Simulation summary

Q: What does r2SCAN+rVV10 give for a freestanding Hf0.5Zr0.5O2 membrane with (010) faces and 6 cation layers, derived from the centrosymmetric Pbcn polymorph (indexed on a 4.9 × 5.7 × 5.2 Å cell, Hf and Zr in alternate planes, with 1 H2O taken up on each face per 26 Å² cell) (remark: not checked against measurements; it may have no barrier to the lower form; sensitive to the arrangement of H; only metastable)?
A: The mean bond length of OH bound to 2 cations (at the face with the lower vacuum level) is 2.13 Å and the mean Bader charge of OH bound to 2 cations (at the face with the lower vacuum level) is -0.68 e.